Computed values

1. Al (space group Fm$\bar{3}$m, cubic), (211) cleavage, cut between atomic planes 0.81 Å apart: PBEsol on rescaled r2SCAN geometries (remark: not checked against measurements) relaxed work of separation (both faces together, in the 1×1 cell) 2.24 J/m², rigid work of separation (both faces together, unrelaxed) 2.29 J/m², peak traction (in rigid separation, estimated at r2SCAN's peak opening) 12.5 GPa
2. MoSi$_2$ (space group I4/mmm, tetragonal), (111) cleavage, C11b structure, cut between atomic planes 0.37 Å apart, with Si outermost on both sides: PBEsol on rescaled r2SCAN geometries (remark: not checked against measurements) relaxed work of separation (both faces together, in the 1×1 cell) 5.35 J/m², rigid work of separation (both faces together, unrelaxed) 5.66 J/m², peak traction (in rigid separation, estimated at r2SCAN's peak opening) 39.9 GPa
3. Cu (space group Fm-3m), cleavage through a sheet of Sb on Cu sites in the (100) plane, 3.92 Sb per nm² or 1 per 4 primitive cells of the plane, neutral cell, cut between atomic planes 1.79 Å apart: r2SCAN (remark: not checked against measurements) relaxed work of separation (both faces together) 2.25 J/m²
4. Si (space group Fd$\bar{3}$m, cubic), (311) cleavage, cut between atomic planes 0.41 Å apart: HSE06 on r2SCAN geometries (remark: not checked against measurements) relaxed work of separation (both faces together, in the 1×1 cell) 3.65 J/m²
5. AlAs (space group F-43m), cleavage on the (110) plane, cut between atomic planes 2.01 Å apart, with Al and As outermost on both sides: HSE06 on r2SCAN geometries (remark: not checked against measurements) relaxed work of separation (both faces together, in the 1×1 cell) 1.624 J/m²
6. Al$_3$Sc (space group Pm$\bar{3}$m, cubic), (110) cleavage, L12 structure, cut between atomic planes 1.44 Å apart, with Al and Sc outermost on one side and Al on the other: PBEsol on rescaled r2SCAN geometries (remark: not checked against measurements) relaxed work of separation (both faces together, in the 1×1 cell) 3.26 J/m², rigid work of separation (both faces together, unrelaxed) 3.37 J/m², peak traction (in rigid separation, estimated at r2SCAN's peak opening) 19.3 GPa
7. TiN (space group Fm$\bar{3}$m, cubic), (100) cleavage, cut between atomic planes 2.12 Å apart, with Ti and N outermost on both sides: r2SCAN (remark: not checked against measurements) relaxed work of separation (both faces together, in the 1×1 cell) 2.97 J/m², rigid work of separation (both faces together, unrelaxed) 3.60 J/m², peak traction (in rigid separation) 31.9 GPa, opening at the peak traction 0.39 Å, rigid work of separation per broken bond 1.01 eV
8. FeAl (space group Pm$\bar{3}$m, cubic), (100) cleavage, cut between atomic planes 1.42 Å apart, with Fe outermost on one side and Al on the other, reconstructed in a cell of 2.84 × 5.68 Å: r2SCAN (remark: not checked against measurements; a lower, probably false magnetic state was set aside) relaxed work of separation (both faces together, for the lowest structure found in r2SCAN) 4.97 J/m²
9. RuAl (space group Pm$\bar{3}$m, cubic), (211) cleavage, cut between atomic planes 1.22 Å apart, with Ru and Al outermost on both sides: PBEsol on rescaled r2SCAN geometries (remark: not checked against measurements; may be of another magnetic state) relaxed work of separation (both faces together, in the 1×1 cell) 5.72 J/m², rigid work of separation (both faces together, unrelaxed) 5.88 J/m², peak traction (in rigid separation, estimated at r2SCAN's peak opening) 34.9 GPa
10. Au (space group Fm-3m), cleavage on the (111) plane, cut between atomic planes 2.38 Å apart: r2SCAN+rVV10 on r2SCAN geometries (remark: not checked against measurements) relaxed work of separation (both faces together, in the 1×1 cell) 2.40 J/m², rigid work of separation (both faces together, unrelaxed) 2.41 J/m², peak traction (in rigid separation, estimated at r2SCAN's peak opening) 15.1 GPa
11. RhAl (space group Pm-3m), cleavage on the (111) plane, with a stepped cut in a cell of 4.21 × 7.29 Å: r2SCAN (remark: not checked against measurements) relaxed work of separation (both faces together, for the lowest structure found in r2SCAN) 4.82 J/m²
12. L12 Al3Sc(111) / about 10 Å of melt-quenched TiN / L12 Al3Sc(111) junction, mean of 3 small samples, listed from the bottom up, close-packed rows parallel, the two leads twinned: r2SCAN (remark: this method missed its lab check; a learned potential made the glass; the film has reacted with the leads; the parted faces rebuild; it has moments that may be an artifact) relaxed work of separation (at the weakest rigid cut) 2.09 J/m²
13. Rh (space group Fm$\bar{3}$m, cubic), cleavage fracture on a (111) plane decorated with As_Rh substitutional defects, 4.0 As per nm² or 1 per 4 primitive cells of the plane, neutral cell, cut between atomic planes 2.19 Å apart: RPBE on rescaled r2SCAN geometries (remark: not checked against measurements) relaxed work of separation (both faces together) 2.90 J/m²
14. Ru (space group Fm$\bar{3}$m, cubic), (111) cleavage, cut between atomic planes 2.19 Å apart: r2SCAN (remark: not checked against measurements) relaxed work of separation (both faces together, in the 1×1 cell) 5.13 J/m², rigid work of separation (both faces together, unrelaxed) 5.35 J/m², peak traction (in rigid separation) 38.6 GPa, opening at the peak traction 0.51 Å, rigid work of separation per broken bond 0.69 eV
15. In (space group I4/mmm), cleavage on the (110) plane, body-centred tetragonal structure, cut between atomic planes 2.28 Å apart: RPBE on rescaled r2SCAN geometries (remark: not checked against measurements; in r2SCAN the structure is unstable, or nearly so, even before it's strained) relaxed work of separation (both faces together, in the 1×1 cell) 0.549 J/m², rigid work of separation (both faces together, unrelaxed) 0.554 J/m², peak traction (in rigid separation, estimated at r2SCAN's peak opening) 3.48 GPa
16. Ag (space group Fm-3m), cleavage through a sheet of Ge on Ag sites in the (111) plane, 3.42 Ge per nm² or 1 per 4 primitive cells of the plane, neutral cell, cut between atomic planes 2.37 Å apart: r2SCAN (remark: not checked against measurements) relaxed work of separation (both faces together) 1.669 J/m²
17. RuSi (space group Pm-3m), cleavage on the (100) plane, cut between atomic planes 1.46 Å apart, with Ru outermost on one side and Si on the other: PBEsol on rescaled r2SCAN geometries (remark: not checked against measurements; may be of another magnetic state) relaxed work of separation (both faces together, in the 1×1 cell) 6.49 J/m², rigid work of separation (both faces together, unrelaxed) 7.02 J/m², peak traction (in rigid separation, estimated at r2SCAN's peak opening) 43.1 GPa
18. WSi2 (space group I4/mmm), cleavage on the (001) plane, C11b structure, cut between atomic planes 1.32 Å apart, with Si outermost on both sides: RPBE on rescaled r2SCAN geometries (remark: not checked against measurements) relaxed work of separation (both faces together, in the 1×1 cell) 4.70 J/m², rigid work of separation (both faces together, unrelaxed) 4.76 J/m², peak traction (in rigid separation, estimated at r2SCAN's peak opening) 34.3 GPa
19. GaN (space group P63mc), cleavage on the (10-10) plane, wurtzite structure, cut between atomic planes 1.84 Å apart, with Ga and N outermost on both sides: r2SCAN (remark: not checked against measurements) relaxed work of separation (both faces together, in the 1×1 cell) 3.71 J/m², rigid work of separation (both faces together, unrelaxed) 4.78 J/m², peak traction (in rigid separation) 37.7 GPa, opening at the peak traction 0.45 Å, rigid work of separation per broken bond 2.47 eV
20. CaF$_2$ (space group Fm$\bar{3}$m, cubic), (311) cleavage, fluorite-type structure, a corrugated cut whose sides interlock by 0.82 Å, with F outermost on both sides: PBEsol on rescaled r2SCAN geometries (remark: not checked against measurements) relaxed work of separation (both faces together, in the 1×1 cell) 1.44 J/m²
21. Ga$_2$O$_3$ (space group C2/m, monoclinic), ($\bar{2}$01) cleavage, β-gallia-type structure, axes b < c < a, β = 104°, a corrugated cut whose sides interlock by 0.03 Å, with Ga outermost on both sides: HSE06 on r2SCAN geometries (remark: not checked against measurements) relaxed work of separation (both faces together, in the 1×1 cell) 1.685 J/m²
22. C (space group P6$_3$/mmc, hexagonal), (0001) cleavage, graphitic structure, cut between atomic planes 3.33 Å apart: r2SCAN+rVV10 (remark: not checked against measurements) relaxed work of separation (both faces together, in the 1×1 cell) 0.425 J/m², rigid work of separation (both faces together, unrelaxed) 0.425 J/m², peak traction (in rigid separation) 2.41 GPa, opening at the peak traction 0.52 Å
23. WC (space group P-6m2), cleavage on the (11-20) plane, WC-type structure, cut between atomic planes 1.46 Å apart, with W and C outermost on both sides: PBEsol on rescaled r2SCAN geometries (remark: not checked against measurements; may be of another magnetic state) relaxed work of separation (both faces together, in the 1×1 cell) 8.34 J/m², rigid work of separation (both faces together, unrelaxed) 9.38 J/m², peak traction (in rigid separation, estimated at r2SCAN's peak opening) 71.7 GPa
24. MgF2 (space group P42/mnm), cleavage on the (101) plane, rutile-type structure, cut between atomic planes 1.00 Å apart, with F outermost on both sides: PBEsol on rescaled r2SCAN geometries (remark: not checked against measurements) relaxed work of separation (both faces together, in the 1×1 cell) 1.593 J/m², rigid work of separation (both faces together, unrelaxed) 1.913 J/m², peak traction (in rigid separation, estimated at r2SCAN's peak opening) 16.3 GPa